Calculated properties

According to r2SCAN shifted to the HSE06 gap, AsKNa2O4 (space group I-42m) has an absorption threshold for vertical transitions at α = 1 μm⁻¹ of 6.06 eV, a computed absorption onset relative to the band gap of 0.52 eV, an absorption threshold for vertical transitions at α = 10 μm⁻¹ of 6.48 eV, a direct optical absorption coefficient α at λ = 589 nm of 0.00 per μm and an ideal solar cell efficiency for a 0.5 μm thick absorber with direct absorption only of 0.0 %.
According to r2SCAN, HfNb2Pd (space group P4mm) has an average volume per atom of 18.1 Å³/atom.
According to r2SCAN, RhIrZnIn (space group F-43m) has an imaginary part of the interband dielectric function at 0.5 eV of 15, an imaginary part of the interband dielectric function at 0.75 eV of 14, an imaginary part of the interband dielectric function at 1 eV of 16, an imaginary part of the interband dielectric function at 1.25 eV of 18, an imaginary part of the interband dielectric function at 1.5 eV of 18 and an imaginary part of the interband dielectric function at 2 eV of 17.
According to r2SCAN+rVV10, Ag2GeSSe2 (space group Cmc21) has a bulk modulus divided by modulus of rigidity of 4.02, a longitudinal sound velocity of 3.52 km/s, a v_t of 1.52 km/s, a Debye-averaged speed of sound of 1.72 km/s, a Debye characteristic temperature of 178 K and a minimum lattice thermal conductivity κ_min of 0.44 W m⁻¹ K⁻¹.
At the r2SCAN+rVV10 level, GeK3Se3 (space group C2/m) shows a Ge–Se nearest-neighbor distance of 2.36 Å and a K–Se nearest-neighbor distance of 3.24 Å.
According to r2SCAN, AuGaGe (space group P63mc) has a number of 5d electrons per gold atom in filled states of 9.6, a band center ε_5d − E_F of occupied Au states of -5.53 eV, a number of 4s electrons per gallium atom in filled states of 1.2, a band center ε_4s − E_F of occupied Ga states of -7.19 eV, a number of 4p electrons per gallium atom in filled states of 2.1 and a band center ε_4p − E_F of occupied Ga states of -4.53 eV.
According to r2SCAN, RbPdH (space group Cmcm) has an energy above hull (E_hull) of 0.0 meV per atom, a cohesive energy of 2.65 eV per atom and a density of 4.40 g/cc.
At the r2SCAN+rVV10 level, Cl2H2I2U (space group C2/m) shows a site-resolved magnetic moment (U) of 1.87 Bohr magnetons and a site-resolved magnetic moment (Cl) of -0.06 Bohr magnetons.
According to r2SCAN, KCa2(HPO4)(H2PO4)3·2H2O (space group P1) has a mean Bader atomic volume of potassium of 20.8 Å³, a mean Bader atomic volume of calcium of 11.7 Å³, a mean Bader atomic volume of hydrogen of 1.5 Å³, a mean Bader atomic volume of phosphorus of 2.9 Å³ and a mean Bader atomic volume of oxygen of 16.9 Å³.
According to r2SCAN+rVV10, Ba2PSb2Sc2 (space group I4/mmm) has an average interband dielectric loss factor ε″ over the 800–2500 nm band of 7.8.
At the r2SCAN+rVV10 level, BiMgSbSr2 (space group Cmc21) shows a computed E_g^dir (with SOC) of 0.95 eV.
At the r2SCAN level, AlO6Sr2V (space group Fm-3m) shows an electric field gradient (EFG) V_zz at strontium nuclei of 0.00 ×10²¹ V/m², an electric field gradient (EFG) V_zz at aluminum nuclei of 0.00 ×10²¹ V/m², an electric field gradient (EFG) V_zz at vanadium nuclei of 0.00 ×10²¹ V/m², an electric field gradient (EFG) V_zz at oxygen nuclei of 4.39 ×10²¹ V/m², a η of the EFG at O of 0.00 and a magnitude of e²qQ/h at the O site of 2.72 MHz.
According to r2SCAN, Mg2RhGeSi (space group C2/m) has an average interband dielectric loss factor ε″ over the 800–2500 nm band of 32.
According to r2SCAN+U, AgCu2F7Tl2 (space group I4/mmm) has a total magnetic moment per atom of 0.00 μ_B/atom.
According to r2SCAN, NiRh3Ga2 (space group P4/mmm) has a magnetic polarization J of 0.28 T and an electron spin polarisation at ε_F of -62 %.
At the r2SCAN level, O6PaRb2W (space group Fm-3m) shows a computed E_gap with SO coupling of 0.00 eV.